First-principles data

compound & case & theory & density of states within about 0.2 eV of the Fermi level [states/eV per atom] \\
\hline
gray tin (elemental tin) & +4.5% (001) biaxial strain, out-of-plane dimension fixed & rSCAN & 0.073 \\